Q: What does DD-PBE0 on HSE06 geometries give for a defect pair of nitrogen substituting for oxygen and hafnium substituting for zirconium in m-ZrO2 (charge 0, spin 1/2, on the O site with 3 Zr at a mean 2.09 Å, about C1 symmetry, nucleus: Zr with 6 O at 2.04 to 2.27 Å and 1 N at 2.20 Å, 2.2 Å from the atom with the most spin) (remark: this charge is never the stable one; the isotropic part is numerically unsure by about 3 MHz; the isotropic part lacks core polarization)?
A: The ⁹¹Zr Fermi contact term A_iso is 9.37 MHz.

Q: What does r2SCAN on HSE06 geometries give for Ti on Hf's site next to interstitial H in HfZrO4 (Pc) (polar orthorhombic phase, Hf and Zr in alternate (001) planes, charge 0, spin 1/2, about C1 symmetry, nucleus: Zr with 7 O at 2.04 to 2.26 Å, 3.33 Å from the atom with the most spin) (remark: hardly checked against measurements for such a metal; the isotropic part is numerically unsure by about 3 MHz; the isotropic part lacks core polarization; in a test radical the isotropic part was over 25% off the all-electron value)?
A: The ⁹¹Zr Fermi contact term A_iso is -3.88 MHz.